First-principles data

* Cu interstitial near the amorphous Al₂O₃/amorphous InGaZn₄O₇ interface, z = 1.8 Å into a-Al₂O₃ (z = 0 at interface 1), nearest bonded atoms 4 O at q = +3 and 4 O at q = +1: r2SCAN meta-GGA (remark: one site in one model; one charge is only metastable; the glass itself may hold the carrier; not converged with the cell's size; the same calculation in HSE06 missed its lab check) ε(+3/+2) − E_VBM, a-InGaZn₄O₇ -0.20 eV
* Cl interstitial near the amorphous HfO₂/amorphous InGaZn₄O₇ interface, 3.2 Å into the amorphous InGaZn4O7 from interface 2, bonded to 3 Hf + 1 In + 1 Zn at charge +3, bonded to 2 Zn at charge -1: r2SCAN meta-GGA (remark: one site in one model; the glass itself may hold the carrier; not converged with the cell's size; the same calculation in HSE06 missed its lab check) ε(+1/-1) − E_VBM, a-InGaZn₄O₇ 0.58 eV